Calculated properties

r2SCAN meta-GGA predicts that YRbO2 (R-3m, rhombohedral) has a volume of 17.1 Å³ per atom.